Calculated properties

At the r2SCAN level, Al substituting for Ni at the Σ7 (321)[-111] symmetric tilt grain boundary in CsCl-type NiAl (substituting for Ni 1.2 Å from the boundary plane, one antisite atom per 0.92 nm²) (remark: not checked against measurements) shows an energy of the segregated solute minus that of the solute on a substitutional site in bulk NiAl of -0.47 eV.